Mo at the Σ3 (112)[1-10] symmetric tilt grain boundary in fcc Ir (substituting for Ir, 5.52 solute atoms per nm²) was studied in r²SCAN + Landauer transport (remark: this method missed its lab check on pure metals' clean boundaries; the solute hardly binds there; the solute's site lies off the boundary plane; may not be converged), where its specific resistance added to the clean boundary's equals 0.214 fΩ m², its specific resistance equals 0.789 fΩ m², its mean electron reflection probability equals 61.2 % and its Landauer conductance per area equals 0.7757 ×10¹⁵ S/m².